Computed values

r2SCAN gives K3Au5Pb (space group No. 74) a field gradient Vzz (Pb) of 37.0 ×10²¹ V/m² and a field gradient's asymmetry (Pb) of 0.17.
r2SCAN gives BaNi3Ga2 (space group No. 12) a field gradient Vzz (Ba) of -12.7 ×10²¹ V/m², a field gradient's asymmetry (Ba) of 0.33, a quadrupole coupling size (Ba) of 72.4 MHz and a highest NQR line (Ba) of 36.8 MHz.
r2SCAN predicts that Li6Ir2Ga (space group R-3m) has a field gradient Vzz (Li) of 0.19 ×10²¹ V/m², a field gradient's asymmetry (Li) of 0.10, a quadrupole coupling size (Li) of 0.180 MHz, a highest NQR line (Li) of 0.090 MHz, a field gradient Vzz (Ga) of -15.1 ×10²¹ V/m² and a field gradient's asymmetry (Ga) of 0.00.
r²SCAN+U gives MnSc6O12 (space group R-3) a field gradient Vzz (Mn) of 2.45 ×10²¹ V/m², a field gradient's asymmetry (Mn) of 0.42, a quadrupole coupling size (Mn) of 19.5 MHz, a highest NQR line (Mn) of 5.68 MHz, a field gradient Vzz (Sc) of -1.71 ×10²¹ V/m² and a field gradient's asymmetry (Sc) of 0.38.